Calculated properties

Formula	Symmetry	System	Theory	Remark	Result
Lu$_3$O$_4$F(100) surface	C2/c, no. 15	-	r2SCAN meta-GGA	perhaps lowered by a distortion	surface energy 2.01 J/m²
Ge$_2$Te$_3$	P$\bar{3}$m1, no. 164	-	rev-vdW-DF2	-	net moment 0.00 μB per atom
ReOs$_3$Si$_4$	R3, no. 146	-	r2SCAN meta-GGA	-	bulk modulus 235 GPa
ZnSb$_2$	P2$_1$/c, no. 14	-	r²SCANh	-	calculated band gap 0.97 eV
GaAlP$_2$	R3m, no. 160	temperature: 300, grain: 20	Boltzmann equation in PET-MAD, on a structure that the potential relaxed and DFT didn't	-	mean lattice thermal conductivity at 300 K by the Boltzmann equation in a learned potential 51.65 W/(m K); lattice thermal conductivity in its best direction at 300 K by the Boltzmann equation in a learned potential 55.78 W/(m K); lattice thermal conductivity in its worst direction at 300 K by the Boltzmann equation in a learned potential 43.38 W/(m K); ratio of the best direction's lattice thermal conductivity to the worst's at 300 K by the Boltzmann equation in a learned potential 1.29; mean lattice thermal conductivity with one isotope of each element at 300 K by the Boltzmann equation in a learned potential 52.80 W/(m K); mean width of the phonons, as a share of their frequency, at 300 K by the Boltzmann equation in a learned potential 0.54 %
HgCdP$_4$	Pc, no. 7	-	r2SCAN meta-GGA	-	energy of formation -0.11 eV per atom
LaPdAuO$_4$	C2/c, no. 15	-	r2SCAN meta-GGA	-	energy of formation -1.66 eV per atom
Ga$_2$Nb$_4$O$_{13}$	C2/m, no. 12	-	HSE06 hybrid DFT	-	calculated least direct gap 4.26 eV
Nowotny–Juza LiMgAs	-	-	HSE06 hybrid DFT	-	volume 19.5 Å³ per atom
Nb$_2$VO$_3$	P4/mmm, no. 123	-	r²SCAN+U	-	shear modulus 135 GPa; Young's modulus 341 GPa
Gd$_8$W$_7$Mo$_5$O$_{48}$	P1, no. 1	-	HSE06 hybrid DFT	-	calculated band gap 5.73 eV
Ti$_4$SiAs$_3$	P$\bar{6}$m2, no. 187	spin-orbit: if heavy	r2SCAN meta-GGA	-	logarithmic mean energy of the phonons that couple 22.7 meV; product of λ and the phonons' mean square energy in r2SCAN, with any correction for spin-orbit coupling 193 meV²
BaLaCuTe3	Pnma	temperature: 300	r2SCAN meta-GGA	-	lattice thermal conductivity along c at 300 K by the Boltzmann equation in r2SCAN 0.85 W/(m K)
Ge$_3$SiTe$_6$	R$\bar{3}$, no. 148	-	r²SCAN+rVV10	-	volume 33.6 Å³ per atom
2H-SiC	P6$_3$mc, no. 186	-	r2SCAN meta-GGA	-	hydrostatic piezoelectric coefficient 0.1 pC/N; least principal strain coefficient in a field along the polar axis -0.2 pC/N; largest piezoelectric shear coefficient 0.7 pC/N; largest coupling of a shear thickness vibration 0.1 %
Li$_2$Ga$_3$AlAs$_2$Te$_4$	P$\bar{4}$m2, no. 115	-	DD-r²SCANH with spin-orbit coupling	-	excess of the least direct gap over the band gap by DD-r2SCANH 0.03 eV
RbZnP	Cmce	-	r²SCAN+rVV10	-	volume 27.2 Å³ per atom
BaPb$_3$Fe$_2$Nb$_2$O$_{12}$	P4$_2$nm, no. 102	-	r²SCAN+U	-	energy above competing phases 24 meV/atom
Ta6Nb2O13F11	C2/m	-	DFT (PBEsol)	-	volume 15.4 Å³ per atom
Sc$_3$S$_4$(001) surface	C2/m, no. 12	-	r2SCAN meta-GGA	-	work function 4.13 eV
Zn$_{10}$Ni$_3$O$_{16}$	C2/m, no. 12	temperature: 300	r2SCAN meta-GGA	-	lattice thermal conductivity along c at 300 K by the Boltzmann equation in r2SCAN 1.77 W/(m K)
SrCN$_2$	Pnnm, no. 58	-	r²SCAN+rVV10	-	density 3.19 g/cm³; energy above competing phases -394 meV/atom; cohesive energy 5.82 eV/atom
CsZn2GeP3	Ama2	temperature: 300	HSE06 hybrid DFT	-	lattice thermal conductivity along c at 300 K by the Boltzmann equation in HSE06 2.99 W/(m K)
Sb$_4$Si$_3$O$_{12}$	C2, no. 5	-	r2SCAN meta-GGA	-	change of the mean refractive index with pressure 40.95 10⁻³ per GPa; largest stress-optic coefficient 35.61 per TPa; largest acousto-optic figure of merit for longitudinal sound 57.46 10⁻¹⁵ s³/kg; largest Brillouin figure n⁷p²/ρv 933.1 10⁻⁹ m² s/kg
Ag$_2$MgGeTe$_4$(01$\bar{1}$8) surface	R$\bar{3}$m, no. 166	-	r²SCAN+rVV10	-	work function 5.06 eV
Fe$_2$Pd(102) surface	I4/mmm, no. 139	-	r2SCAN meta-GGA	-	surface energy 1.89 J/m²
LaCuO$_2$	Pnma, no. 62	-	r2SCAN meta-GGA	-	lattice thermal conductivity along a at 300 K by the Boltzmann equation in r2SCAN 3.16 W/(m K); lattice thermal conductivity along b at 300 K by the Boltzmann equation in r2SCAN 5.55 W/(m K); lattice thermal conductivity along c at 300 K by the Boltzmann equation in r2SCAN 4.42 W/(m K); free path beyond which half of the heat is carried at 300 K by the Boltzmann equation in r2SCAN 31.7 nm; mean lattice thermal conductivity with one isotope of each element at 300 K by the Boltzmann equation in r2SCAN 4.40 W/(m K); share of the heat-carrying phonons' scattering that is by four-phonon collisions at 300 K by the Boltzmann equation in r2SCAN 14.6 %
Mg$_2$Ta$_2$V$_2$O$_9$	P$\bar{3}$c1, no. 165	temperature: 300	r2SCAN meta-GGA	-	share of the heat-carrying phonons' scattering that is by four-phonon collisions at 300 K by the Boltzmann equation in r2SCAN 3.7 %; free path beyond which half of the heat is carried at 300 K by the Boltzmann equation in r2SCAN 67.5 nm
BaSrCrMoO$_6$	F$\bar{4}$3m, no. 216	-	r2SCAN meta-GGA	-	largest atomic moment 2.23 μB; magnetisation 0.19 T; size of the spin polarisation at Fermi level 100 %; lead of parallel spins over the best other order 136 meV per magnetic atom
SrAs$_2$(010) surface	P2$_1$/c, no. 14	-	r²SCAN+rVV10	-	ionization potential 3.23 eV
BaNb$_2$O$_4$	Pmmn, no. 59	-	r²SCAN+rVV10	-	shear modulus 67 GPa; Young's modulus 177 GPa
CuVF4	P21/c	-	r2SCAN meta-GGA	-	volume 11.4 Å³ per atom